Within MACE-MPA-0 (machine-learned potential), TaTiGe$_{2}$Si$_{2}$ (space group C2/m) is found to have a cell volume per atom of 15.4 Å^3/atom.